Within r2SCAN-L, monoclinic Pb2HgSnTe2Se2 in No. 10 is found to have a density of electronic states g(E) within roughly 0.4 eV on either side of the Fermi level of 0.254 states/eV per atom.